{"compound": "La6SnBi", "space_group": "P4/mmm", "method": "r²SCAN", "unit-cell edge length a [Å]": 5.054, "length of lattice vector c [Å]": 10.12}
{"compound": "trigonal SrLaPt2P2", "space_group": "P-3m1", "system": "(11-20) facet, t_film = 6.2 Å", "method": "PBEsol", "mean density of states in a window of roughly ±0.2 eV centred on EF [states/eV per atom]": 0.855}
{"compound": "Sc8Se3S4", "space_group": "C2/m", "system": "neutral Se interstitial, 30-atom cell", "method": "OFR2", "mean density of states in a window of roughly ±0.4 eV centred on EF [states/eV per atom]": 0.512}
{"compound": "TiNb2Ga4", "space_group": "I4/mmm", "method": "HSE06", "calculated band gap [eV]": 0.00}
{"compound": "Mg7CuSi4", "space_group": "Cm", "system": "middle pair", "method": "HSE06", "mean density of states in a window of roughly ±0.4 eV centred on EF [states/eV per atom]": 0.227}
{"compound": "orthorhombic Ag2BiAlS4", "space_group": "Pmn21", "method": "revM11", "calculated width of the largest electronic gap close to EF [eV]": 6.485, "calculated HOMO-LUMO energy gap ΔEHL [eV]": 6.485}
{"compound": "trigonal Li2CrO2F", "space_group": "P-3m1", "system": "neutral oxygen self-interstitial (O_i), 24-atom simulation cell, with respect to the elemental phases", "method": "N12", "remark": "not the ground state", "formation energy E_f [eV]": 2.56}
{"compound": "InGa2Al2N5", "space_group": "Imm2", "system": "neutral In-on-Al antisite, 30-atom cell", "method": "DD-r²SCANH", "calculated width of the largest electronic gap close to EF [eV]": 3.420, "calculated HOMO-LUMO energy gap ΔEHL [eV]": 3.420}
{"compound": "Cd5ZnSe3Te3", "space_group": "P3m1", "method": "r²SCANh", "calculated width of the largest electronic gap close to EF [eV]": 1.228, "calculated HOMO-LUMO energy gap ΔEHL [eV]": 1.228}
{"compound": "Ni3Au2In2", "space_group": "R-3m", "system": "Ga substituting for In, 12.5% Ga", "method": "PBEsol", "mean density of states in a window of roughly ±0.4 eV centred on EF [states/eV per atom]": 0.590}
{"compound": "tetragonal Fe3CoNi", "space_group": "P4mm", "system": "(110) facet, t_film = 5.2 Å", "method": "PBEsol", "magnetization M [μ_B/atom]": 2.13}
{"compound": "hexagonal Hf4AuZnC2", "space_group": "P-6m2", "system": "(11-20) facet, t_film = 8.1 Å", "method": "HSE12s", "work function Φ [eV]": 3.35}
{"compound": "monoclinic SrCa2YSe4", "space_group": "P2/m", "system": "neutral calcium antisite on the selenium site (Ca_Se) (next to 3 Ca, 2 Sr and 1 Y), 32-atom simulation cell, with respect to the elemental phases", "method": "HSE06", "remark": "doubtful: it includes the strain energy of another functional's geometry", "formation energy E_f [eV]": 8.16}
{"compound": "rhombohedral SrMgPdAg", "space_group": "R3m", "system": "(11-20) facet, t_film = 11.5 Å", "method": "HISS+SOC", "mean density of states in a window of roughly ±0.2 eV centred on EF [states/eV per atom]": 0.399}
{"compound": "rhombohedral Zn2In3AlO8", "space_group": "R-3m", "method": "HISS", "calculated width of the largest electronic gap close to EF [eV]": 4.345, "calculated HOMO-LUMO energy gap ΔEHL [eV]": 4.345}
{"compound": "4Ha-TaSe2", "method": "LDA", "mean density of states in a window of roughly ±0.4 eV centred on EF [states/eV per atom]": 0.674}
{"compound": "orthorhombic Ca2MgPAs", "space_group": "Cmc21", "system": "(010) facet, t_film = 7.9 Å", "method": "HISS", "ionization potential [eV]": 3.73}
{"compound": "orthorhombic Ti6MoFe", "space_group": "Fmmm", "method": "BEEF-vdW", "mean density of states in a window of roughly ±0.4 eV centred on EF [states/eV per atom]": 1.438}
{"compound": "1T-TaS2", "system": "oxygen-on-sulfur substitution (O_S), 12.5% O doping", "method": "rVV10", "mean density of states in a window of roughly ±0.4 eV centred on EF [states/eV per atom]": 0.493}
{"compound": "GeTiTe3", "system": "phosphorus-on-tellurium substitution (P_Te) in a sheet, substituted fraction x = 1/24", "method": "LDA", "mean density of states in a window of roughly ±0.4 eV centred on EF [states/eV per atom]": 0.677}
{"compound": "TaNb2Mn3", "space_group": "P4/mmm", "system": "(110) surface, 4.3 Å film", "method": "PBEsol", "magnetization M [μ_B/atom]": 0.44}
{"compound": "monoclinic KAuCl4", "space_group": "P21/c", "system": "magnesium-on-gold substitution (Mg_Au) (site 1 of 2), substituted fraction x = 1/4", "method": "DSH", "remark": "doubtful", "calculated width of the largest electronic gap close to EF [eV]": 4.075}
{"compound": "Ba2Cu2O3", "system": "(100)-oriented film, thickness t ≈ 13 Å (ordered-cell indices)", "method": "LDA", "CBM depth below vacuum [eV]": 1.92}
{"compound": "tetragonal Co2Pt", "space_group": "I4/mmm", "system": "(110) facet, t_film = 3.7 Å", "method": "HSE06", "calculated band gap [eV]": 0.00}
{"compound": "tetragonal La2YSb3O8I2", "space_group": "I4mm", "method": "HSE06", "crystallographic density Dx [g/cm^3]": 6.291, "mean distance to the closest neighbouring atom [Å]": 2.357, "unit-cell edge length a [Å]": 5.520, "length of lattice vector c [Å]": 19.30, "mean separation ⟨d⟩ between yttrium and its 4 closest neighbors [Å]": 2.255, "mean separation ⟨d⟩ between antimony and its 4 closest neighbors [Å]": 2.156}
{"compound": "Na2CdGeO4", "space_group": "I-4", "method": "MACE-MPA-0 (machine-learned potential)", "G_VRH [GPa]": 21.84, "VRH Young's modulus [GPa]": 58.74, "second-order elastic constant C11 [GPa]": 94.01, "second-order elastic constant C12 [GPa]": 42.15, "second-order elastic constant C13 [GPa]": 57.53, "second-order elastic constant C33 [GPa]": 67.34}
{"compound": "orthorhombic BiSeI", "space_group": "Pnma", "system": "(010) facet, t_film = 4.2 Å", "method": "HSE06@PBE", "calculated band gap [eV]": 2.84, "measured": "bulk BiSeI (Pnma): optical gap = 1.28 eV (optical absorption)"}
{"compound": "monoclinic PtTaNbS4Se2", "space_group": "Cm", "method": "r²SCAN+D3(BJ)", "mean density of states in a window of roughly ±0.4 eV centred on EF [states/eV per atom]": 0.147, "G_VRH [GPa]": 26.48, "VRH Young's modulus [GPa]": 66.80, "alloy formation enthalpy from the C2/m parent compounds PtNb2S4Se2 and PtTa2S4Se2 [meV per atom]": -0.231, "Poisson's ratio (Hill)": 0.261}
{"compound": "SrIn2SnO6", "system": "(11-20)-oriented film, thickness: approx. 11 Å, indexing: ordered cell, substitution: S for outermost O", "method": "PBEsol", "CBM depth below vacuum [eV]": 4.83}
{"compound": "trigonal SrLaCu2As2", "space_group": "P-3m1", "system": "(11-20) facet, t_film = 8.3 Å", "method": "SG4", "remark": "doubtful: the average over energy may be far from the value at the Fermi level itself, and can even change the other way", "mean density of states in a window of roughly ±0.2 eV centred on EF [states/eV per atom]": 0.383}
{"compound": "CuAlF6", "space_group": "R-3", "system": "(11-20) surface, 4.8 Å film", "method": "LDA+U", "remark": "doubtful: it includes the strain energy of another functional's geometry", "E_surf [J/m^2]": 1.04}
{"compound": "rhombohedral YbAl3B4O12", "space_group": "R32", "system": "neutral boron vacancy (V_B) (site 2 of 2), periodic cell with 40 atoms", "method": "SCAN", "remark": "4f moments left out", "total spin moment per cell [μB]": 3, "maximum local spin moment [μB]": 0.808}